{"formula": "HfTi₂Sn", "sg": "Cmcm", "xc": "DFT (r2SCAN)", "V/N [Å³/atom]": 19}